Simulation summary

formula; symmetry; functional; rigidity modulus [GPa]; Young's modulus [GPa]
Pd3In; Pm-3m; DFT-r2SCAN; 39; 107
Ni2TaAl; Fm-3m; DFT-PBE; 57; 156
RbNaCu₂O₄; Pmmn; r2SCAN+rVV10; 20; 51
NpRh2Al; I4/mmm; DFT-r2SCAN; 27.4; 78